With rVV10, we obtain for a 2D sheet of monoclinic Mo<sub>3</sub>S<sub>2</sub>Se<sub>4</sub> (Cm) (2 layers thick) (remark: doubtful) an electron affinity of 4.0 eV. With r²SCAN+D4, we obtain for tetragonal Ca<sub>3</sub>Al<sub>2</sub>O<sub>6</sub>(101) surface (I4/mmm) (7.2 Å thick film) an electron affinity of 1.8 eV. Calculations on a 2D sheet of trigonal P (P-3m1) (2 layers thick) with rev-vdW-DF2 yield an electron affinity of 4.7 eV. Calculations on corundum-type Ti<sub>2</sub>O<sub>3</sub>(11-20) surface (R-3c) (7.6 Å thick film) with DFT-HSE06 (remark: doubtful: this k-mesh is coarse for a metal) yield an electron affinity of 3.3 eV. With TASK, we obtain for the (110) surface of PbPo (Fm-3m) (9.3 Å film) an electron affinity of 3.3 eV. With DFT-PBEsol, we obtain for monoclinic MgCdSSe(010) surface (Cm) (8.3 Å thick film) an electron affinity of 3.9 eV. Calculations on a substitutional iodine impurity at the chlorine site (ICl) in a sheet of SbSeCl (substitution level 1/12) with DFT-r2SCAN (remark: doubtful) yield an electron affinity of 4.5 eV. With DFT-HSE06, we obtain for a (11-20) film of MgCu2Se2 (about 8 Å thick (on the ordered crystal's own axes), with Te for the outermost Se) an electron affinity of 3.4 eV.